Computed values

PdBaTeO6 [#149] by r²SCAN -> highest polar longitudinal frequency 678 cm-1
BiSrO3 [#14], temperature: 300 K by r²SCAN -> cubic forces at classical thermal displacements percent of harmonic 19, four phonon percent of heat carrying phonons scattering 17, tunnelling percent of conductivity 29
Ta6Sr3Si4O26 [#189], temperature: 300 K by r²SCAN -> lattice thermal conductivity within one 100 nm grain (a) 1.1 W/(m K), lattice thermal conductivity within one 100 nm grain (b) 1.1 W/(m K), lattice thermal conductivity within one 100 nm grain (c) 2.1 W/(m K)
RhYTe [#216] by r²SCAN -> energy above hull 0.0 meV/atom, cohesive energy 5.19 eV/atom, density 7.72 g/cm³, formation energy with spin-orbit coupling -1.235 eV/atom
platinum(IV) fluoride [#43] by r²SCAN (remark: without LO-TO splitting) -> top optical phonon 670 cm-1
LuWO4 [P2/c] by r²SCAN+U -> energy above hull 9 meV/atom, density 9.93 g/cm³
SrPd2Ga5 [Immm] by r²SCAN -> superconducting temperature at other mu star (0.10) 1.5 K, superconducting temperature at other mu star (0.16) 0.53 K
CdZn7Se8 [F-43m], holes by PBEsol on HSE06 bands + SOC -> highest phonon energy 30 meV
Sc2Ba3F12 [#127] by r²SCAN -> rms displacement at 298 K (Ba, c) 0.091 Å, rms displacement at 298 K (Ba, perpendicular to c) 0.094 Å, rms displacement at 298 K (Sc, c) 0.078 Å, rms displacement at 298 K (Sc, perpendicular to c) 0.086 Å, rms displacement at 298 K (F, c) 0.103 Å, rms displacement at 298 K (F, perpendicular to c) 0.116 Å
Al3CuP2Se2 [#115], temperature: 600 K by r²SCAN -> median speed (heat carriers along the best direction) 2.2 km/s, median lifetime (heat carriers along the best direction) 5.6 ps
high-pressure clinoenstatite (MgSiO3) [C2/c] by r²SCAN -> Frohlich coupling (hole) 5.4, Frohlich coupling (electron) 1.9
SnTl2F6 [#164] by r²SCAN -> mean phonon frequency (Tl) 42 cm-1, mean phonon frequency (Sn) 211 cm-1, mean phonon frequency (F) 261 cm-1